- the reactant complex of the gas-phase oxidative addition Rh(CH2CHCH2)(CO) + H2O → RhH(CH2CHCH2)(OH)(CO), singlet: ωB97X-D3(BJ) r_O–H (bond cleaved in the reaction) 0.97 Å, O-H Mayer bond order (bond broken by the reaction) 0.97, Rh–O separation for the bond created by the reaction 2.23 Å, Rh-O Mayer bond order (bond formed by the reaction) 0.22, Rh–H separation for the bond created by the reaction 2.71 Å, Rh-H Mayer bond order (bond formed by the reaction) 0.00
- Mn substituting for Ni at the Σ3 (111)[1$\bar{1}$0] symmetric tilt grain boundary in CsCl-type NiAl, 7.04 solute atoms per nm²: DFT-r2SCAN d$_{min}$(Mn-Al) 2.56 Å, d$_{min}$(Mn-Ni) 2.69 Å, net atomic charge of the Mn solute from Bader analysis -0.17 e, expansion normal to the boundary relative to the clean boundary 0.14 Å, magnetic moment of the Mn impurity 3.28 μB
- an isolated pair of neutral Sb and Bi atoms, lowest electronic state found, head-on collision, by centre-of-mass energy: scalar-relativistic PBE0 (remark: not checked against measurements; lacks spin-orbit coupling, which matters here) minimum interatomic separation R$_{min}$ in a collision at 1 eV 2.076 Å, minimum interatomic separation R$_{min}$ in a collision at 3 eV 1.994 Å, minimum interatomic separation R$_{min}$ in a collision at 10 eV 1.821 Å, minimum interatomic separation R$_{min}$ in a collision at 30 eV 1.591 Å, minimum interatomic separation R$_{min}$ in a collision at 100 eV 1.304 Å
- Si(100)-(2×1), with one H on each dimer atom, reaction Si-H* + ZrCl4 → Si-ZrCl3* + HCl (ligand exchange on a hydrogen-ended surface), 1.18 nm² cell: RPBE//r2SCAN+rVV10 (remark: not checked against measurements) ΔE$_{ads}$ before reaction (negative if bound) 0.50 eV, energy of the separated products relative to the separated reactants 1.78 eV, pre-desorption reaction energy, from separated reactants to adsorbed products 1.99 eV, product desorption energy -0.22 eV
- amorphous indium gallium zinc oxide with an atomic ratio of In:Ga:Zn = 5:1:6, O atom (bonded to 1 In and 3 Zn; 3.69 Å from the defect) at an O vacancy (charge +2; the missing O was bonded to 4 In; nearest metals In at 1.8 Å, In at 2.2 Å, In at 2.2 Å, In at 2.8 Å and In at 3.6 Å): LAK on r2SCAN geometries (remark: such values missed their lab check; a learned potential made the glass; includes a lasting rearrangement of the glass; the sign means little, as η is near 1) NQCC C_Q for ¹⁷O 1.87 MHz
- gas-phase reaction Cu(dmap)2 → CuH(dmap) + CH3N(CH3)CH2C(CH3)O, dmap: 1-dimethylamino-2-propoxide: PBE0-D3(BJ) modulus of the imaginary harmonic frequency of the transition structure 400 cm⁻¹, stretched C-H bond length in the TS geometry (bond breaking) 1.533 Å, stretched Cu-O bond length in the TS geometry (bond breaking) 2.644 Å, TS Cu···H distance (bond formation) 1.643 Å
- reaction SbOCl⁺(g) → SbO⁺(g) + Cl(g): ωB97M-V//ωB97X-D3(BJ) (remark: not checked against measurements) 0 K dissociation energy 1.64 eV
- SiHCl3 adsorbed on fluorinated wurtzite ZnO(10-10), with 11.9 F per nm², coverage 0.75 per nm², reacted: split into SiHCl2 (on O) and Cl (on Zn), 1 Si-Cl bond opened: RPBE-D3//r2SCAN+rVV10 (remark: not checked against measurements; the surface is metastable, as it has a lower form; other products may be lower) energy of reactive adsorption from the gas phase, negative for exothermic adsorption -1.17 eV